Simulation summary

[r2SCAN] Fe5Pt (R-3m, No. 166), (11-20) facet, 3.9 Å film (remark: not the ground state): calculated band gap = 0.00 eV